## Ta4CoNi3Si4 (#25)
r2SCAN+rVV10 results
volume: 15 Å³ per atom

## BaSrAl4S8 (C222)
DFT-HSE06 results
theoretical band gap: 4.9 eV

## LaAlSiO (P63mc)
DFT-r2SCAN results
theoretical band gap: 0.7 eV

## Mg2VO3 (Immm), +2% uniaxial strain along [010], other dimensions held
DFT-HSE06 results
mean distance to the nearest neighbour: 2.094 Å
shortest distance from O to its first shell of neighbours: 2.074 Å
longest distance from O to its first shell of neighbours: 2.170 Å